HISS gives the S–Zn complex (S_Si–Zn_Si) in diamond cubic Si (space group Fd-3m, cubic) (total spin moment of 1 μB in the +1 charge state and 0 μB in the 0 charge state) (remark: such values missed their lab check) a relaxation energy (charge +1, from the geometry of charge 0) of 0.16 eV, a Huang Rhys factor (charge +1, from the geometry of charge 0) of 6.2, an effective phonon energy (charge +1, along the +1/0 configuration coordinate) of 25 meV, a relaxation energy (charge 0, from the geometry of charge +1) of 0.20 eV, a Huang Rhys factor (charge 0, from the geometry of charge +1) of 6.7 and an effective phonon energy (charge 0, along the +1/0 configuration coordinate) of 30 meV.
r²SCAN gives a B interstitial (B_i) in diamond (C) (total spin moment of 1 μB in the 0 charge state and 0 μB in the -1 charge state) (remark: the same atoms are lower as another defect; may be a broken-symmetry spin state; it has rearranged away from the named sites; such values missed their lab check) a relaxation energy (charge 0, from the geometry of charge -1) of 0.34 eV, a Huang Rhys factor (charge 0, from the geometry of charge -1) of 6.6, an effective phonon energy (charge 0, along the 0/-1 configuration coordinate) of 51 meV, a relaxation energy (charge -1, from the geometry of charge 0) of 0.41 eV, a Huang Rhys factor (charge -1, from the geometry of charge 0) of 6.2 and an effective phonon energy (charge -1, along the 0/-1 configuration coordinate) of 65 meV.
DD-r2SCAN gives interstitial B in alpha-quartz SiO2 (space group P3221) (net spin 1 μB at charge +2 and 0 μB at charge +1, in a metastable form at charge +2) (remark: one charge is never the lowest (negative U); such values missed their lab check) a relaxation energy (charge +2, from the geometry of charge +1) of 2.10 eV, a Huang Rhys factor (charge +2, from the geometry of charge +1) of 63, an effective phonon energy (charge +2, along the +2/+1 configuration coordinate) of 29 meV, a relaxation energy (charge +1, from the geometry of charge +2) of 2.59 eV, a Huang Rhys factor (charge +1, from the geometry of charge +2) of 61 and an effective phonon energy (charge +1, along the +2/+1 configuration coordinate) of 39 meV.
r²SCAN gives B on C's site in 4H-SiC (space group P63mc) (on the quasi-cubic site of C, net spin 1 μB at charge 0 and 0 μB at charge -1) (remark: from an extrapolated curve; such values missed their lab check) a relaxation energy (charge 0, from the geometry of charge -1) of 0.26 eV and a Huang Rhys factor (charge 0, from the geometry of charge -1) of 3.9.
DD-r2SCAN predicts that the Cd–Zn complex (Cd_Ga–Zn_Ga) in wurtzite GaN (spin magnetic moments of 1 and 0 μB in charge states -1 and -2, respectively, metastable in charge state -2) (remark: the pair isn't bound at some charges; such values missed their lab check) has a relaxation energy (charge -1, from the geometry of charge -2) of 0.41 eV, a Huang Rhys factor (charge -1, from the geometry of charge -2) of 9.3, an effective phonon energy (charge -1, along the -1/-2 configuration coordinate) of 34 meV, a relaxation energy (charge -2, from the geometry of charge -1) of 0.48 eV, a Huang Rhys factor (charge -2, from the geometry of charge -1) of 10 and an effective phonon energy (charge -2, along the -1/-2 configuration coordinate) of 39 meV.
HSE06 gives the W–H complex (W_Hf–H_i) in monoclinic HfO2 (space group P2_1/c, monoclinic) (total spin moment of 1 μB in the -2 charge state and 0 μB in the -3 charge state) (remark: such values missed their lab check) a relaxation energy (charge -2, from the geometry of charge -3) of 0.89 eV, a Huang Rhys factor (charge -2, from the geometry of charge -3) of 25, an effective phonon energy (charge -2, along the -2/-3 configuration coordinate) of 28 meV, a relaxation energy (charge -3, from the geometry of charge -2) of 0.84 eV, a Huang Rhys factor (charge -3, from the geometry of charge -2) of 22 and an effective phonon energy (charge -3, along the -2/-3 configuration coordinate) of 30 meV.
r²SCAN gives a Pt interstitial (Pt_i) in alpha-Al2O3 (total spin moment of 0 μB in the +2 charge state and 1 μB in the +1 charge state) (remark: such values missed their lab check) a relaxation energy (charge +2, from the geometry of charge +1) of 1.77 eV, a Huang Rhys factor (charge +2, from the geometry of charge +1) of 69, an effective phonon energy (charge +2, along the +2/+1 configuration coordinate) of 21 meV, a relaxation energy (charge +1, from the geometry of charge +2) of 1.90 eV, a Huang Rhys factor (charge +1, from the geometry of charge +2) of 71 and an effective phonon energy (charge +1, along the +2/+1 configuration coordinate) of 22 meV.
HISS predicts that the Ge–H complex (Ge_Si–H_i) in β-Si3N4 (total spin moment of 0 μB in the +1 charge state and 1 μB in the 0 charge state) (remark: it has rearranged away from the named sites; one charge is never the lowest (negative U); from an extrapolated curve; such values missed their lab check) has a relaxation energy (charge 0, from the geometry of charge +1) of 3.07 eV.